Computed values

Crystal	Symmetry	Method	Magnetic moment per atom [μB/atom]
CuFeSe2	P-42m	PBE	0.00